crystal; case; functional; remark; A_iso(¹⁷⁷Hf) [MHz]; ¹⁷⁷Hf anisotropic hyperfine parameter b (A∥ = a + 2b) [MHz]
monoclinic HfO₂; Li-N pair (Liᵢ–N_O), charge +1, spin 1/2, on the O site with 3 Hf at a mean 2.08 Å, about C1 symmetry, nucleus: Hf with 6 O at 2.07 to 2.23 Å, 1 N at 2.15 Å and 1 Li at 2.46 Å, 2.15 Å from the atom with the most spin; DD-PBE0 on HSE06 geometries; "this charge is never the stable one; the isotropic part lacks core polarization"; -16.2; -0.83